Calculations on CrMo2WN4 in P-3m1, #164 with DFT (PBE) (remark: doubtful: it includes the strain energy of another functional's geometry) yield a ΔH_f of -0.35 eV/atom.
With DFT-LDA, we obtain for WSiO4 in I4_1md, #109 a ΔH_f of -2.64 eV/atom.
With PBE+U, we obtain for GaBiNi2O5 in Cmcm, #63 a ΔH_f of -1.51 eV/atom.
Calculations on Nb2SeC in Imm2, #44 with SevenNet-0 (machine-learned potential) (remark: doubtful: it relaxed to a cell whose proportions differ from the given one's by over 8%) yield a ΔH_f of -0.42 eV/atom.
With PBEsol+D3(BJ), we obtain for Ga2InAs2P in P3m1, #156 a ΔH_f of -0.23 eV/atom.
Calculations on ZnPtTaZr in P4mm, #99 with DFT (PBE) yield a ΔH_f of -0.33 eV/atom.
With DFT (PBE), we obtain for ordered BiGa0.5In0.5S3 in P-6m2, #187 a ΔH_f of -0.37 eV/atom.
With DFT (PBEsol), we obtain for Zn4SSeTe2 in Amm2 a ΔH_f of -0.52 eV/atom.